formula  symmetry  system  functional  remark  top optical phonon [cm⁻¹]
BaCdIn3  I-4m2  -  hybrid DFT (HSE06)  without LO-TO splitting  159
CuLuSi  P6_3mc, hexagonal  ε_biax = +3% in the (0001) plane  hybrid DFT (HSE06)  without LO-TO splitting  283
K2MgCdAs2  P-4m2  -  DFT-PBEsol  without LO-TO splitting  259
Pt2Co  Immm, orthorhombic  -  EAM (force field)  without LO-TO splitting  216